Calculated properties

## trigonal MgSb4Se7 [P-3m1]
r2SCAN+rVV10 results
pressure derivative of the band gap: -120 meV/GPa
calculated ∂E_g/∂(ln V): 4.09 eV
calculated V(∂E_g^dir/∂V): 4.09 eV
bulk modulus of elasticity: 34.0 GPa

## triclinic TaI4 [P-1]
r2SCAN+rVV10 results
formation energy from the elements: -0.52 eV atom⁻¹

## triclinic C11H9F3RuS [P-1]
r2SCAN+rVV10 shifted to the HSE06 gap results
photon energy at which the direct absorption coefficient reaches 1 μm⁻¹: 5.33 eV
calculated absorption onset relative to the band gap: 0.12 eV
photon energy at which the direct absorption coefficient reaches 10 μm⁻¹: 5.53 eV
linear absorption coefficient (direct transitions, 589 nm): 0.00 per μm
photovoltaic efficiency limit of a 0.5 μm film from direct optical transitions: 0.0 %

## rhombohedral Ca3SnI8 [R-3m], 119Sn Mössbauer spectrum
r2SCAN+rVV10 results
Sn Mössbauer shift δ (w.r.t. CaSnO3 or SnO2): 4.06 mm/s
Sn Mössbauer ΔE_Q: -0.05 mm/s
EFG V_zz (Sn): 0.65 ×10²¹ V/m²
EFG asymmetry parameter η at the Sn site: 0.00